When monoclinic Y$_{5}$MgS$_{6}$ (C2/m) is calculated with DFT (r2SCAN), the Y 4d PDOS at E$_{F}$ (states/eV/Y atom) is 0.67 and the S 3p PDOS at E$_{F}$ (states/eV/S atom) is 0.056.
When orthorhombic Sr$_{2}$Mg$_{5}$In$_{3}$ (Ibam) is calculated with DFT (r2SCAN), the Sr 4d PDOS at E$_{F}$ (states/eV/Sr atom) is 0.64, the In 5s PDOS at E$_{F}$ (states/eV/In atom) is 0.033 and the In 5p PDOS at E$_{F}$ (states/eV/In atom) is 0.96.